splitting of CH2NH* into co-products CH2* and NH* on the (321) face of molybdenum
functional: rev-vdW-DF2
remark: this method missed its lab check
reaction barrier measured from the adsorbed reactant: 0.63 eV
transition-state energy referenced to the vapour-phase reactant: -2.05 eV